First-principles data

aluminum nitride (space group P6_3mc, hexagonal), TED, 1/3⟨11-20⟩(1-100) slip system, dislocation line along [0001], lowest-energy core configuration found, dipole supercell with cores 16 Å apart
functional: DFT-r2SCAN
remark: not checked against measurements
line energy (core and elastic parts, mean of two unlike cores): 2.706 eV/Å
prelogarithmic elastic factor: 0.867 eV/Å
excess volume per unit length (mean of two unlike cores): 1.1 Å³/Å